Computed values

Ga vacancy near the GaN(0001)/HfO2 interface, 6.1 Å into the GaN from interface 1 (Ga-face (0001) GaN against HfO2), site bonded to 4 N by HISS (remark: one site in one model; a metastable level in HSE06; a broken-symmetry spin state; the same calculation in HSE06 missed its lab check) => transition level above valence band of GaN (+1/0) 1.28 eV